Simulation summary

Crystal & System & Method & Remark & Adsorption energy of the reacted state relative to the gas-phase molecule (negative if exothermic) [eV] \\
\hline
SF$_{6}$ on Si(100)-(2×1) bearing an OH–H pair on every dimer in the same-side (non-alternating) arrangement along the row & coverage 0.85 per nm², reacted: split into SF4 (unbound) and 2 × F (on Si), 2 S-F bonds opened & r2SCAN+rVV10 & not checked against measurements; other products may be lower & -3.87 \\
BCl$_{3}$ adsorbed on an amorphous SiO$_{2}$ surface with 2.1 –OTMS and 2.1 OH per nm² & coverage 0.69 per nm², reacted: split into BCH3Cl2 (with CH3 from the surface, unbound) and Cl (on Si), 1 B-Cl bond opened & HSE06-D3//r2SCAN+rVV10 & not checked against measurements; one small patch, and a learned potential made the glass; the surface is metastable, as it has a lower form; other products may be lower & -0.99 \\